DFT results

an O vacancy occupied by a single H atom in a-Ga<sub>2</sub>O<sub>3</sub> (site mean) was studied in DD-PBE0 + transition-state theory with r2SCAN prefactors (remark: a learned potential made the glass; not checked against measurements), where its log10 of the lowest-barrier hop's rate per second (charge +1, from H on metal to a hydroxyl, at 100 °C) equals -5.1, its log10 of the lowest-barrier hop's rate per second (charge +1, from H on metal to a hydroxyl, at 250 °C) equals 0.0 and its log10 of the lowest-barrier hop's rate per second (charge +1, from H on metal to a hydroxyl, at 400 °C) equals 2.9.
A substitutional Y dopant in Ge (lowest-energy configuration for each charge state) was studied in DD-r2SCAN, where its transition level above valence band (+1/-1) equals 0.05 eV, its pressure coefficient of the transition level's height above the valence band (+1/-1) equals -9 meV/GPa and its pressure coefficient of the transition level's depth below the conduction band (+1/-1) equals 58 meV/GPa.
Within r2SCAN meta-GGA, an interstitial O2 molecule in amorphous In-Ga-Zn oxide (In:Ga:Zn = 4:2:3) (charge -2, as a peroxide ion, with O bonded to Ga at 1.98 Å, Zn at 2.01 Å, and O bonded to In at 2.24 Å, In at 2.29 Å, Zn at 2.31 Å) (remark: a learned potential made the glass) is found to have a O-O bond length of 1.471 Å, a highest harmonic wavenumber of the defect's atoms, with the host held of 875 cm-1 and a mean Bader charge of that O of -0.72 e.
The recoil ejection of F from the surface of initially clean asymmetric-dimer Si(100)-p(2×2) with HF added to a coverage of 3.4 × 10¹⁴ cm⁻² (topmost F, bonded to 1 surface Si atom, initial velocity along the outward normal, 1.18 nm² supercell, T = 0 K) was studied in r2SCAN molecular dynamics (remark: not checked against measurements), where its outward kinetic energy left to the F once it has escaped (estimated after a recoil of 6.819 eV) equals 0.16 eV and its outward kinetic energy left to the F once it has escaped (estimated after a recoil of 8.42 eV) equals 2.06 eV.